DFT results

## amorphous InGaZnO4 of low density (5.53 g/cm³), In atom (bonded to 5 O; 3.75 Å from the defect) at an O vacancy (charge 0; the missing O was bonded to 1 In and 2 Ga; nearest metals Ga at 1.5 Å, In at 1.7 Å, Ga at 2.5 Å, Zn at 3.3 Å and In at 3.4 Å)
r²SCAN results
remark: not checked against measurements; a learned potential made the glass; with the core hole its sign may differ
initial-state In 1s core-level shift (CLS) from the mean In binding energy in the defect-free film: -0.13 eV
initial-state contribution to the In 1s binding energy shift, referenced to the same atom with no defect present: 0.16 eV

## In-Ga-O in the amorphous phase (In:Ga at. ratio 1:1), In atom (bonded to 5 O; 3.76 Å from the defect) at an O vacancy holding two H (charge +2; as one H on metal and a hydroxyl; the missing O was bonded to 1 In and 2 Ga; nearest metals Ga at 1.8 Å, Ga at 1.9 Å, In at 2.4 Å, Ga at 3.4 Å and In at 3.8 Å)
r²SCAN results
remark: not checked against measurements; a learned potential made the glass; without the cell's charged background, about 0.2 eV higher per unit of positive charge; with the core hole its sign may differ
initial-state In 1s core-level shift (CLS) from the mean In binding energy in the defect-free film: 0.49 eV
initial-state contribution to the In 1s binding energy shift, referenced to the same atom with no defect present: 0.06 eV

## amorphous In-Ga-Zn-O (In:Ga:Zn = 4:2:3), In atom (neighbours O at 2.18, 2.18, 2.19, 2.19 and 2.20 Å; H at 1.89 Å; nearest metal Ga at 2.97 Å; 1.89 Å from the defect) at an O vacancy holding two H (charge 0; as two H on metals; the missing O was bonded to 3 In; nearest metals In at 1.9 Å, In at 2.2 Å, In at 2.3 Å, Zn at 2.9 Å and Zn at 3.2 Å)
r²SCAN results
remark: not checked against measurements; a learned potential made the glass; with the core hole its sign may differ
initial-state In 1s core-level shift (CLS) from the mean In binding energy in the defect-free film: 0.06 eV
initial-state contribution to the In 1s binding energy shift, referenced to the same atom with no defect present: -0.03 eV

## amorphous In2O3, In atom (neighbours O at 2.06, 2.11, 2.14 and 2.17 Å; H at 1.88 Å; nearest metal In at 3.17 Å; 1.88 Å from the defect) at an O vacancy holding two H (charge +2; as one H on metal and a hydroxyl; the missing O was bonded to 4 In; nearest metals In at 2.1 Å, In at 2.5 Å, In at 2.8 Å, In at 2.9 Å and In at 3.5 Å)
r²SCAN results
remark: not checked against measurements; a learned potential made the glass; without the cell's charged background, about 0.2 eV higher per unit of positive charge; with the core hole its sign may differ
initial-state In 1s core-level shift (CLS) from the mean In binding energy in the defect-free film: 0.49 eV
initial-state contribution to the In 1s binding energy shift, referenced to the same atom with no defect present: -0.05 eV

## amorphous In-Ga-Zn oxide (In:Ga:Zn = 10:1:1), In atom (bonded to 5 O; 2.63 Å from the defect) at interstitial H (charge -1; as a hydroxyl; nearest metals In at 2.6 Å, In at 2.6 Å, In at 2.6 Å, In at 2.7 Å and In at 3.4 Å)
r²SCAN results
remark: not checked against measurements; a learned potential made the glass; it may ionize in a larger cell; metals trap two of the electrons, and in HSE06 such forms are almost never as stable as charge +1; without the cell's charged background, about 0.2 eV higher per unit of positive charge; with the core hole its sign may differ
initial-state In 1s core-level shift (CLS) from the mean In binding energy in the defect-free film: 0.31 eV
initial-state contribution to the In 1s binding energy shift, referenced to the same atom with no defect present: 0.03 eV

## amorphous In-Ga-Zn-O (In:Ga:Zn = 5:1:6), In atom (bonded to 4 O and 1 H; to 4 O without the defect; 2.03 Å from the defect) at interstitial H (charge -1; as H on metal; nearest metals Zn at 1.7 Å, In at 2.0 Å, In at 2.6 Å, Zn at 3.0 Å and Ga at 3.1 Å)
r²SCAN results
remark: not checked against measurements; a learned potential made the glass; usually not the lowest form at this charge; without the cell's charged background, about 0.2 eV higher per unit of positive charge; with the core hole its sign may differ
initial-state In 1s core-level shift (CLS) from the mean In binding energy in the defect-free film: 0.15 eV
initial-state contribution to the In 1s binding energy shift, referenced to the same atom with no defect present: 0.06 eV

## amorphous In-Ga-Zn-O (In:Ga:Zn = 1:2:1), In atom (neighbours O at 2.03, 2.12, 2.14, 2.16, 2.26 and 2.59 Å; nearest metal Ga at 3.24 Å; 2.59 Å from the defect) at interstitial H (charge +1; as a hydroxyl; nearest metals In at 2.5 Å, Ga at 2.5 Å, In at 2.6 Å, Ga at 3.0 Å and Ga at 3.0 Å)
r²SCAN results
remark: not checked against measurements; a learned potential made the glass; includes a lasting rearrangement of the glass; without the cell's charged background, about 0.2 eV higher per unit of positive charge; with the core hole its sign may differ
initial-state In 1s core-level shift (CLS) from the mean In binding energy in the defect-free film: 0.10 eV
initial-state contribution to the In 1s binding energy shift, referenced to the same atom with no defect present: 0.15 eV

## In-Zn-O in the amorphous phase (In:Zn at. ratio 1:1), In atom (bonded to 6 O; 2.76 Å from the defect) at interstitial H (charge -1; as H on metal; nearest metals Zn at 1.7 Å, In at 1.8 Å, Zn at 2.5 Å, In at 2.8 Å and Zn at 3.3 Å)
r²SCAN results
remark: not checked against measurements; a learned potential made the glass; usually not the lowest form at this charge; without the cell's charged background, about 0.2 eV higher per unit of positive charge; with the core hole its sign may differ
initial-state In 1s core-level shift (CLS) from the mean In binding energy in the defect-free film: 0.18 eV
initial-state contribution to the In 1s binding energy shift, referenced to the same atom with no defect present: 0.06 eV

## In-Ga-O in the amorphous phase (In:Ga at. ratio 3:1), In atom (bonded to 5 O; to 6 O without the defect; 3.18 Å from the defect) at interstitial H (charge +1; as a hydroxyl; nearest metals Ga at 2.5 Å, In at 2.7 Å, Ga at 2.9 Å, Ga at 3.2 Å and In at 3.2 Å)
r²SCAN results
remark: not checked against measurements; a learned potential made the glass; without the cell's charged background, about 0.2 eV higher per unit of positive charge; with the core hole its sign may differ
initial-state In 1s core-level shift (CLS) from the mean In binding energy in the defect-free film: 0.17 eV
initial-state contribution to the In 1s binding energy shift, referenced to the same atom with no defect present: 0.49 eV

## In-Ga-O in the amorphous phase (In:Ga at. ratio 2:1), In atom (bonded to 5 O; to 6 O without the defect; 3.40 Å from the defect) at an O vacancy holding one H (charge -1; as H on metal; the missing O was bonded to 2 In and 1 Ga; nearest metals In at 1.4 Å, In at 1.9 Å, Ga at 2.2 Å, In at 3.4 Å and In at 3.4 Å)
r²SCAN results
remark: not checked against measurements; a learned potential made the glass; metals trap two of the electrons, and in HSE06 such forms are almost never as stable as charge +1; without the cell's charged background, about 0.2 eV higher per unit of positive charge; with the core hole its sign may differ
initial-state In 1s core-level shift (CLS) from the mean In binding energy in the defect-free film: -0.08 eV
initial-state contribution to the In 1s binding energy shift, referenced to the same atom with no defect present: -0.10 eV

## amorphous In-Ga-Zn-O (In:Ga:Zn = 3:1:2), In atom (bonded to 5 O; to 6 O without the defect; 2.35 Å from the defect) at an O vacancy (charge +2; the missing O was bonded to 3 In and 1 Zn; nearest metals In at 2.4 Å, In at 2.4 Å, In at 2.4 Å, Zn at 2.9 Å and In at 3.2 Å)
r²SCAN results
remark: not checked against measurements; a learned potential made the glass; without the cell's charged background, about 0.2 eV higher per unit of positive charge; with the core hole its sign may differ
initial-state In 1s core-level shift (CLS) from the mean In binding energy in the defect-free film: 0.38 eV
initial-state contribution to the In 1s binding energy shift, referenced to the same atom with no defect present: 0.46 eV

## amorphous In-Ga-Zn-O (In:Ga:Zn = 3:1:1), In atom (bonded to 6 O; 3.27 Å from the defect) at interstitial H (charge -1; as a hydroxyl; nearest metals In at 2.7 Å, In at 2.7 Å, In at 3.0 Å, In at 3.3 Å and In at 3.5 Å)
r²SCAN results
remark: not checked against measurements; a learned potential made the glass; it may ionize in a larger cell; metals trap two of the electrons, and in HSE06 such forms are almost never as stable as charge +1; without the cell's charged background, about 0.2 eV higher per unit of positive charge; with the core hole its sign may differ
initial-state In 1s core-level shift (CLS) from the mean In binding energy in the defect-free film: -0.02 eV
initial-state contribution to the In 1s binding energy shift, referenced to the same atom with no defect present: -0.10 eV